At the hybrid DFT (HSE06) level, a neutral Nb interstitial in TaNbN [P-3m1] (24-atom cell) shows a D(E) averaged from about 0.4 eV below to about 0.4 eV above EF of 0.395 states/eV per atom.
At the DFT-PBEsol level, a neutral Si antisite on the Fe site (SiFe) (14-fold site) in Fe₆BSi₂ [P31m] (calculated in a cell of 27 atoms) shows a D(E) averaged from about 0.4 eV below to about 0.4 eV above EF of 0.721 states/eV per atom, a near-EF spin polarization of -41.09 %, a net magnetic moment of the simulation cell (spin only) of 30.38 μB and a largest on-site spin moment of 2.175 μB.
At the SCAN0 level, MgZnCdS2Se [Cc] shows an optical transition energy (median) of 8.163 eV.
At the r2SCAN+rVV10 level, a Nb-on-Ti substitution (NbTi) (site 3 of 3) in WTiCN [P3] (1-in-9 replacement) shows a D(E) averaged from about 0.4 eV below to about 0.4 eV above EF of 0.313 states/eV per atom.
According to BEEF-vdW, RuInI6 [C2] has a magnetic moment per atom of 0.12 μ_B/atom.
According to r2SCAN+SOC, neutral H in an interstitial position (Hᵢ) in Pd₄Sr₂P₃Sb [P-4m2] (30-atom supercell, referenced to the pure elements) (remark: doubtful: it includes the strain energy of another functional's geometry) has an E_form of 0.30 eV.
According to HSEsol, the (110) surface of MgIr4 [I4/m] (12.9 Å film) has a vacuum work function of 5.24 eV.
According to hybrid DFT (HSE06), AgCuSiSSe₂ [P2₁] has an E_f of -0.42 eV/atom.
According to HISS, RuPt2CuAl2 [P-4m2] has a D(E) averaged from about 0.4 eV below to about 0.4 eV above EF of 0.300 states/eV per atom.
According to PET-OMat-S (machine-learned potential), Pt₃Mg₅ [I4/mcm] has a modulus of rigidity (Hill average) of 16.59 GPa, a modulus of elasticity (Hill average) of 46.75 GPa, an elastic stiffness c11 of 142.3 GPa, an elastic stiffness c12 of 76.11 GPa, an elastic stiffness c13 of 45.18 GPa and an elastic stiffness c33 of 152.6 GPa.
According to DFT (r2SCAN), a S-on-N substitution (SN) (site 8 of 8) in In₃Sc₅N₈ [P4mm] (12.5% S-doped) has an a-axis lattice constant of 3.245 Å, a unit cell dimension c of 20.15 Å, a ⟨dNN⟩ (dopant site, 6-fold coordination) of 2.724 Å and a change in cell volume per atom of 11.77 %.
At the HSE12s level, a neutral O vacancy (next to 1 Ca and 3 In) in CaInO2Cl [C2/m] (30-atom cell) shows a computed maximum gap around the Fermi energy of 2.695 eV and a computed energy gap between occupied and unoccupied states of 2.695 eV.